{"compound": "tetragonal ZrAgAl2", "space_group": "P4/mmm, tetragonal", "method": "SCAN+rVV10", "density of states within about 0.2 eV of the Fermi level [states/eV per atom]": 0.368, "mean Fermi velocity [10⁵ m/s]": 6.108}
{"compound": "trigonal NiPTe", "space_group": "P3m1, trigonal", "method": "HSE", "density of states within about 0.2 eV of the Fermi level [states/eV per atom]": 0.325, "mean Fermi velocity [10⁵ m/s]": 8.510}
{"compound": "monoclinic NaYAs2O7", "space_group": "C2, monoclinic", "system": "uniaxial strain ∥ [100]: +2%", "method": "HSE06+BSE", "binding energy of the lowest direct exciton [eV]": 1.229, "energy of the lowest bright exciton [eV]": 4.635, "refractive index at 589 nm with excitons": 1.805}
{"compound": "Mn3ZnO4", "space_group": "P-43m", "method": "r²SCAN", "remark": "not the ground state", "formation energy [eV/atom]": -1.76}
{"compound": "Fe2Ni3Pt", "space_group": "P4/mmm", "method": "PBEsol+DMFT", "calculated band gap [eV]": 0.00}
{"compound": "trigonal Si3C", "space_group": "P3m1, trigonal", "system": "under 12 GPa pressure", "method": "r²SCAN", "remark": "doubtful: the cell's symmetry or starting geometry may have kept it from a lower structure", "lattice constant a [Å]": 3.000, "lattice constant c [Å]": 19.32, "density [g/cm³]": 3.184, "mean distance to the nearest neighbour [Å]": 1.976, "shortest distance from C to its first shell of neighbours [Å]": 1.831, "longest distance from C to its first shell of neighbours [Å]": 1.885}
{"compound": "rhombohedral Na3ScCl6", "space_group": "R-3, rhombohedral", "method": "r2SCAN+D3(BJ)-ATM", "static dielectric constant": 6.4}
{"compound": "orthorhombic AuCu2Ag", "space_group": "Pmmm, orthorhombic", "method": "GGA-PBEsol", "formation energy [eV/atom]": 0.01}